Mg3BN3 (space group P63/mmc), elements: metals / HSE06 / energy of the cheapest swap of two unlike atoms: 2.61 eV
GaSnSbO6 (space group Cmmm) / r²SCAN / energy of the cheapest swap of two unlike atoms: 0.15 eV
PbBi2Ta2O9 (space group Cmc21), elements: metals / r²SCAN / energy of the cheapest swap of two unlike atoms: 0.32 eV
tetragonal NbCu₄Si₂ (space group P4₂/mnm), elements: metals / r²SCAN / energy of the cheapest swap of two unlike atoms: 1.76 eV
trigonal CaBe₂Sb₂ (space group P3̄m1), elements: metals / r2SCAN+rVV10 / energy of the cheapest swap of two unlike atoms: 3.08 eV
hexagonal AcCo₂Al₉ (space group P6/mmm), elements: metals / r²SCAN / energy of the cheapest swap of two unlike atoms: 3.43 eV
Ca2CuGa2As3 (space group P-6m2), elements: metals / r2SCAN+rVV10 / energy of the cheapest swap of two unlike atoms: 1.55 eV
triclinic LiVMoO₆ (space group P1̄), elements: metals / r²SCAN / energy of the cheapest swap of two unlike atoms: 0.23 eV
orthorhombic Mn₂CoGe (space group Imm2) / r²SCAN / energy of the cheapest swap of two unlike atoms: 0.20 eV
cubic HgTe (space group Pa3̄), elements: metals / r2SCAN+rVV10 / energy of the cheapest swap of two unlike atoms: 1.47 eV
Zr3Al2 (space group P42/mnm), elements: metals / r²SCAN / energy of the cheapest swap of two unlike atoms: 1.70 eV
ThFe2Ga2C (space group P4/mmm), elements: metals / r²SCAN / energy of the cheapest swap of two unlike atoms: 2.18 eV
rhombohedral TlRhGeSeS₃ (space group R3̄), elements: metals / r²SCAN / energy of the cheapest swap of two unlike atoms: 1.84 eV
half-Heusler MnCoSb (space group F-43m), elements: metals / r²SCAN / energy of the cheapest swap of two unlike atoms: 0.76 eV
monoclinic CsSc₃Te₅ (space group C2/m), elements: metals / r2SCAN+rVV10 / energy of the cheapest swap of two unlike atoms: 3.61 eV
CuInHfS3 (space group Cmcm), elements: metals / r2SCAN+rVV10 / energy of the cheapest swap of two unlike atoms: 2.10 eV